Simulation summary

Task: estimate the PBEsol+D3(BJ) result for orthorhombic copper germanate in No. 51 (under uniaxial strain of -0.5% in the [010] direction) (remark: not the ground state).
Answer: magnetic moment 0.19 μB/atom

Q: What does GGA-PBEsol give for Hf3RuCN3 in Pm-3m (on the lattice of Hf3ZrCN3)?
A: The magnetic moment is 0.00 μB/atom.

Task: estimate the r²SCAN result for Co4CuAgAl2 in Cmmm (+4.5% biaxial strain in the (001) plane, other dimensions held).
Answer: magnetic moment 0.80 μB/atom

Q: What does r²SCAN+rVV10 give for sodium nickelate in No. 14 (+3% shear, axes [100] and [010])?
A: The magnetic moment is 0.25 μB/atom.

Q: What does HSE give for AgNi5 in No. 65 (remark: doubtful: the cell isn't fully relaxed)?
A: The magnetic moment is 0.83 μB/atom.

Task: estimate the rMS-RPBEl result for Co2AgAl in No. 156 (ε = +2% along [1-100], all other strain components zero).
Answer: magnetic moment 0.88 μB/atom

Q: What does MS1 give for Ti3Co2Cu in No. 164?
A: The magnetic moment is 0.17 μB/atom.

Q: What does LDA give for MnRh2Al in Fm-3m?
A: The magnetic moment is 1.01 μB/atom.

Task: estimate the r²SCAN+rVV10 result for KTiF2Cl2 in No. 123.
Answer: magnetic moment 0.17 μB/atom

Task: estimate the r²SCAN+rVV10 result for Mn2FeIn in F-43m (remark: not the ground state).
Answer: magnetic moment 2.52 μB/atom

Q: What does BLYP give for CoTaO3 in No. 148 (with the lattice vectors of CoVO3)?
A: The magnetic moment is 0.40 μB/atom.

Task: estimate the LAK result for VCrIr3Ni3 in No. 187 (remark: doubtful).
Answer: magnetic moment 0.49 μB/atom

Task: estimate the r²SCAN+D3(BJ) result for NbVAu8 in Cmmm.
Answer: magnetic moment 0.11 μB/atom

Q: What does HSE give for ordered SrMnSn0.75Ge0.25 in No. 107 (remark: not the ground state)?
A: The magnetic moment is 1.62 μB/atom.

Task: estimate the v2-sregTM result for Sr2Fe2OS2Cl2 in No. 139 (ε = +2% along [001], all other strain components zero).
Answer: magnetic moment 0.89 μB/atom

Task: estimate the AM05 result for silver iron sulfide in No. 82.
Answer: magnetic moment 0.00 μB/atom

Task: estimate the TASK result for SnMoO4 in No. 109 (remark: not the ground state).
Answer: magnetic moment 0.33 μB/atom

Q: What does GGA-PBEsol give for V2CO in No. 123 (remark: not the ground state)?
A: The magnetic moment is 0.09 μB/atom.

Task: estimate the TASK result for Ba2RuSnO6 in No. 123 (remark: doubtful).
Answer: magnetic moment 0.22 μB/atom

Q: What does WC give for ordered Co3Si0.5Ge0.5 in No. 225?
A: The magnetic moment is 0.71 μB/atom.

Task: estimate the HSE result for rhombohedral lanthanum orthoferrite (ε = -3% along [0001], all other strain components zero).
Answer: magnetic moment 1.00 μB/atom
As measured, unstrained LaFeO3 (orthorhombic perovskite, Pnma) has a saturation moment per atom of 0.0088 μB (single crystal, in a saturating field, weak ferromagnetic moment of canted antiferromagnet).

Q: What does AM05 give for Mn3Pt2 in P4/mmm (remark: not the ground state; doubtful)?
A: The magnetic moment is 1.78 μB/atom.

Q: What does PBEsol+SOC give for Gd3YO in Pm-3m (at 0.5 GPa)?
A: The magnetic moment is 4.31 μB/atom.

Q: What does r²SCAN+D3(BJ)-ATM give for α-Sr2VO4 in No. 139 ((100)-plane biaxial strain: +2.4%)?
A: The magnetic moment is 0.14 μB/atom.